With LDA, we obtain for monoclinic BiSbTe3 [No. 12] (remark: doubtful) a density of states within about 0.2 eV of the Fermi level of 0.060 states/eV per atom. Calculations on NbS2 [P-3m1] with LDA yield a density of states within about 0.2 eV of the Fermi level of 0.521 states/eV per atom, a mean Fermi velocity of 5.070 10⁵ m/s, a shear modulus (Hill average) of 44.69 GPa, a Young's modulus (Hill average) of 106.4 GPa, an elastic constant C11 of 185.1 GPa and an elastic constant C12 of 37.35 GPa. Calculations on rock-salt lanthanum monoselenide [No. 225] with GGA-PBEsol yield a density of states within about 0.2 eV of the Fermi level of 0.587 states/eV per atom and a mean Fermi velocity of 6.970 10⁵ m/s. With GGA-PBE, we obtain for hexagonal BaVSe3 [P63/mmc] (+1.5% biaxial strain in the (0001) plane) a density of states within about 0.2 eV of the Fermi level of 0.791 states/eV per atom, a spin polarisation near the Fermi level of 74.97 %, a largest spin moment on one atom of 1.069 μB, an energy relative to the unstrained cell of 2.602 meV/atom and a mean in-plane stress, positive in tension of 1.124 GPa.